Simulation summary

MACE-MPA-0 (machine-learned potential) predicts that a neutral silicon-on-tin antisite defect (Si$_{\mathrm{Sn}}$) (next to 3 Ge and 1 Si) in Si$_{3}$GeSn$_{2}$ [P3m1] (24-atom supercell, referenced to the pure elements) has an E$_{f}$ of -0.03 eV. WC gives BaCu$_{2}$PAs [I4mm] a density of electronic states g(E) within roughly 0.2 eV on either side of the Fermi level of 0.470 states/eV per atom. PBEsol gives a (11$\bar{2}$0)-oriented surface of MnFe$_{3}$ [P$\bar{6}$m2] (4.9 Å slab) (remark: doubtful: the cells may differ in a second way, such as a distortion that only some of them made, so their differences needn't come from the stated change) an average distance from each atom to its closest neighbor of 2.308 Å, a film thickness t from the outermost nuclear positions of 3.479 Å and a shortest interatomic contact of 2.303 Å. PBEsol gives a (11-20) film of CoNiSi4 (about 9 Å thick ({110} on the underlying cubic axes)) a lattice parameter a of 6.527 Å, a b lattice parameter of 6.541 Å, an average distance from each atom to its closest neighbor of 2.289 Å and a distance between the outermost atomic planes of 7.625 Å.